Simulation summary

| Crystal | System | Theory | Remark | Result |
|---|---|---|---|---|
| a-SiC:H with 42 at.% H (modeled as Si40C44H60) | reaction Si-H + HBr → Si-Br + H2 of one molecule with one Si-H bond, attack at Si bearing 2 H and 2 C, leaving H attached to 1 Si, one 1.49 Å bond chosen as representative | PBE0-D3(BJ) on r²SCAN+rVV10 geometries | not checked against measurements; the glass is a bond-switching model | energy of the pre-reaction complex relative to the gas-phase molecule and the bare glass 0.27 eV |
| amorphous InZnO_x (In/Zn = 2/1) | O atom (bonded to 3 In; to 3 In and 1 Zn without the defect; 1.89 Å from the defect) at an O vacancy (charge +2; the missing O was bonded to 4 In; nearest metals In at 2.4 Å, In at 2.5 Å, In at 2.5 Å, In at 2.7 Å and Zn at 3.5 Å) | r2SCAN meta-GGA | such values missed their lab check; a learned potential made the glass; the sign means little, as η is near 1 | ¹⁷O quadrupole coupling C_Q (eQV_zz/h) -4.87 MHz; EFG asymmetry parameter η 0.96 |
| amorphous InGaZnO4 (cooled at 3 K/ps) | Ga atom (bonded to 4 O; 3.87 Å from the defect) at an O vacancy (charge +2; the missing O was bonded to 1 In, 1 Ga and 1 Zn; nearest metals In at 2.1 Å, Ga at 2.4 Å, Zn at 2.7 Å, Ga at 3.6 Å and Ga at 3.7 Å) | HSE06 on r²SCAN geometries | such values missed their lab check; a learned potential made the glass; includes a lasting rearrangement of the glass; the sign means little, as η is near 1 | NQCC C_Q for Ga-71 -14.1 MHz |
| indium monophosphide (InP) | point defect In_P, charge -1, spin 1/2, about Cs symmetry, nucleus: In with 3 P at 2.54 to 2.56 Å and 1 In at 2.79 Å, 2.79 Å from the atom with the most spin | r²SCAN on HSE06 geometries | the isotropic part lacks core polarization; in a test radical the isotropic part was over 25% off the all-electron value | isotropic hyperfine coupling constant a_iso for ¹¹⁵In 907 MHz; ¹¹⁵In dipolar hyperfine coupling T (A∥ = A_iso + 2T) 105 MHz |